According to r2SCAN meta-GGA, MgCd3O4 in P-43m, No. 215 (remark: doubtful: it includes the strain energy of another functional's geometry) has an energy relative to the composition-weighted average of CdO and MgO in their F-43m forms of 2.992 meV/atom.